{"compound": "amorphous InGaZnO4", "system": "O atom (of a hydroxyl; neighbours In at 2.23 Å (which has 5 O), In at 2.31 Å (6 O), In at 2.34 Å (3 O); H at 0.977 Å; 0.98 Å from the defect) at interstitial H (charge -1; as a hydroxyl; nearest metals In at 2.5 Å, In at 2.5 Å, In at 2.6 Å, Zn at 2.9 Å and Ga at 3.1 Å)", "method": "LAK ΔSCF on r²SCAN geometries", "remark": "a learned potential made the glass; metals trap two of the electrons, and in HSE06 such forms are almost never as stable as charge +1; includes a lasting rearrangement of the glass; without the cell's charged background, about 0.2 eV higher per unit of positive charge", "core-level O 1s binding-energy shift (relative to its element's mean in the defect-free film) [eV]": 2.04}